{"formula": "In4GaAs5", "sg": "No. 82", "xc": "PBEsol0+SOC", "calculated direct band gap [eV]": 1.059, "experiment": "Ga0.2In0.8As (alloy, F-43m): band gap = 0.51 eV (film, 300 K, direct, epitaxial single crystal on (100) GaAs, n = 1e17 to 1e18 cm-3, electroreflectance)"}